First-principles data

[GGA-PBEsol] Zr3NbC4 [R-3m], -2% biaxial strain in the (0001) plane: density of states within about 0.2 eV of the Fermi level = 0.268 states/eV per atom, energy relative to the unstrained cell = 17.23 meV/atom, mean in-plane stress, positive in tension = -11.38 GPa
[GGA-PBE] Fe2Co2Pt3 [I4mm]: density of states within about 0.2 eV of the Fermi level = 0.839 states/eV per atom, spin polarisation near the Fermi level = -53.90 %, largest spin moment on one atom = 2.840 μB
[r²SCAN] PtNi2CuAl2 [P4mm]: density of states within about 0.2 eV of the Fermi level = 0.430 states/eV per atom
[vdW-DF-C09] WVC2 [Pmm2], -0.75% biaxial strain in the (100) plane: density of states within about 0.2 eV of the Fermi level = 0.708 states/eV per atom, mean Fermi velocity = 3.121 10⁵ m/s, energy relative to the unstrained cell = 2.296 meV/atom, mean in-plane stress, positive in tension = -5.461 GPa
[WC] tetragonal Sr2SnNbO6 [No. 123]: density of states within about 0.2 eV of the Fermi level = 0.348 states/eV per atom
[r2SCAN+SOC] hcp lutecium: density of states within about 0.2 eV of the Fermi level = 1.682 states/eV per atom
[rSCAN] beta-cobalt monoaluminide: density of states within about 0.2 eV of the Fermi level = 0.409 states/eV per atom, mean Fermi velocity = 3.756 10⁵ m/s
[TPSS] orthorhombic WMo [No. 65]: density of states within about 0.2 eV of the Fermi level = 0.534 states/eV per atom, mean Fermi velocity = 7.688 10⁵ m/s